DFT results

We ran r2SCAN on HSE06 geometries on a vacancy of Ge in rutile GeO2 (P42/mnm) (charge -1, spin 1/2, about Cs symmetry, nucleus: Ge with 6 O at 1.77 to 1.96 Å, 3.48 Å from the atom with the most spin, mean of 2 alike) (remark: the state is in doubt) and found that its nuclear quadrupole coupling constant CQ of ⁷³Ge is 44.3 MHz and its spin density integrated over the atom's Voronoi cell is 0.001 electrons.